## non-crystalline InGaZnO4, O atom (bonded to 1 In and 2 Ga; 3.05 Å from the defect) at an O vacancy (charge +2; the missing O was bonded to 1 In, 1 Ga and 2 Zn; nearest metals Ga at 2.0 Å, Zn at 2.1 Å, Zn at 2.2 Å, In at 2.4 Å and Ga at 3.5 Å)
r²SCAN results
remark: such values missed their lab check; a learned potential made the glass
quadrupole coupling C_Q of ¹⁷O: 4.85 MHz
field-gradient asymmetry η: 0.62